First-principles data

K2UPuO6 (space group Fm-3m, no. 225) by r2SCAN → magnetisation 0.29 T